| Crystal | Symmetry | Case | Method | Result | experiment |
|---|---|---|---|---|---|
| Ga3InN4 | No. 156 | - | rSCAN | volume 12.4 Å³/atom | - |
| MoVS4 | P-3m1 | +1% uniaxial strain along [1-100], other dimensions held | PBE+D3(BJ) | net magnetic moment 0.13 μB/atom | - |
| SnPbTl2F6 | No. 123 | - | PBEsol | hole mass (harmonic mean over directions) 0.243 m_e | - |
| AlTaO4 | Cmmm | - | PBE | density 7.084 g/cm³; mean distance to the nearest neighbour 1.961 Å; lattice constant a 6.440 Å; lattice constant b 6.589 Å; lattice constant c 3.004 Å; shortest distance from Al to another atom 1.943 Å | AlTaO4 (alumotantite, Pbcn): density = 7.47 g/cm³ |